r2SCAN meta-GGA predicts that tetragonal Al₄GaN₅ (I-4m2, no. 119) (remark: doubtful) has a reciprocal of the direction-averaged inverse hole effective mass of 0.721 m₀. r2SCAN+D3(BJ) predicts that TiSOCl6 (P-1) (-3% biaxial strain in the (001) plane) (remark: doubtful) has a reciprocal of the direction-averaged inverse hole effective mass of 2.400 m₀.